Experimentally, PbSe (Fm-3m) has an electron affinity of 4.2 eV. With r²SCAN+SOC, we obtain for the (110) surface of rock-salt PbSe in Fm-3m (8.6 Å film) an electron affinity (EA) of 3.8 eV.
Calculations on the (11-20) surface of GeSeSn4Te4 in No. 160 (4.3 Å slab) with AM05 (remark: doubtful: it includes the strain energy of another functional's geometry) yield a surface energy σ of 0.2 J/m².